Calculated properties

Al2PSb (R3m); optB88-vdW; V/N: 25.2 Å^3/atom
rhombohedral PdNiO2 (R-3m, no. 166); HSE; V/N: 10.5 Å^3/atom
δ-Pd2Al3; MACE-MPA-0 (machine-learned potential); V/N: 16.2 Å^3/atom
tetragonal AgTi4 (I4/mmm, no. 139); DFT-LDA; V/N: 15.9 Å^3/atom
tetragonal ZrAlC2 (P4/mmm, no. 123); GGA-PBEsol; V/N: 11.5 Å^3/atom
double perovskite Sr2AlTaO6 (Fm-3m), at 2 GPa; HSE; V/N: 11.7 Å^3/atom
tetragonal B2AsN (P-4m2, no. 115); r²SCAN; V/N: 9.5 Å^3/atom
monoclinic ScS2 (C2/m, no. 12); r²SCAN; V/N: 19.7 Å^3/atom
trigonal LaMgNi2Ga2 (P-3m1, no. 164), at a pressure of 9 GPa; PET-OMat-S (machine-learned potential); V/N: 16.7 Å^3/atom
trigonal GeHf2C3 (P3m1, no. 156); MACE-MPA-0 (machine-learned potential); V/N: 14.7 Å^3/atom
InScSeTe2 (R-3m); r2SCAN+rVV10; V/N: 28.9 Å^3/atom
trigonal Sr2TeI2 (P-3m1, no. 164); r2SCAN+D3(BJ); V/N: 42.2 Å^3/atom